{"compound": "gallium orthovanadate", "space_group": "Cmcm", "method": "DFT-PBEsol", "hole mass (harmonic mean over directions) [m_e]": 1.757, "shear modulus (Hill average) [GPa]": 58.70, "Young's modulus (Hill average) [GPa]": 148.1, "Poisson's ratio (Hill average)": 0.262, "longitudinal speed of sound in a polycrystal [km/s]": 6.396}
{"compound": "TiAuAl2", "space_group": "P4/mmm", "method": "v2-sregTM", "density of states within about 0.4 eV of the Fermi level [states/eV per atom]": 0.474}
{"compound": "LiGaSTe", "space_group": "Cc", "method": "DFT-HSE06", "volume [Å³ per atom]": 24.6}
{"compound": "Hf3SnS8", "space_group": "P2/m", "system": "La_Hf (site 1 of 2), 1 in 6", "method": "MS-B86bl", "remark": "doubtful: it includes the strain energy of another functional's geometry", "substitution energy [eV]": 1.15}
{"compound": "CsLi2Sb", "space_group": "Pmmn", "method": "DFT (LDA)", "remark": "doubtful: it includes the strain energy of another functional's geometry", "formation energy [eV per atom]": -0.66}
{"compound": "In8SeS7", "space_group": "Pm", "system": "As_S (site 4 of 7), 1 in 14", "method": "DFT-HSE06", "computed widest gap near the Fermi level [eV]": 1.098, "computed gap between filled and empty levels [eV]": 0.000}
{"compound": "YTe2", "space_group": "P4/nmm", "system": "(100) face, 6.6 Å film", "method": "DFT-r2SCAN", "surface energy [J/m²]": 0.63}
{"compound": "Cd4Zn2Se3Te3", "space_group": "P3m1", "system": "Bi_Cd (site 3 of 4), 1 in 12", "method": "DFT-r2SCAN", "substitution energy [eV]": 2.39}
{"compound": "zinc molybdenum oxide", "space_group": "P2/c", "system": "(001) face, 4.9 Å film", "method": "r2SCAN+rVV10", "computed band gap [eV]": 3.67, "lab value": "bulk ZnMoO4 (wolframite, P2/c): band gap 3.22 eV"}
{"compound": "Zr2NbAu", "space_group": "P4/mmm", "method": "DFT-PBEsol", "lowest optical phonon at the zone centre (negative if imaginary) [cm⁻¹]": 103.4}
{"compound": "Na4NiTeO6", "space_group": "P-1", "system": "neutral Ni vacancy, 48-atom cell", "method": "DFT-PBEsol", "net spin moment of the cell [μB]": 4, "largest spin moment on one atom [μB]": 1.496}
{"compound": "Pb8Se3TeS4", "space_group": "Pm", "method": "DFT-HSE06", "median energy of the optical transitions [eV]": 3.187}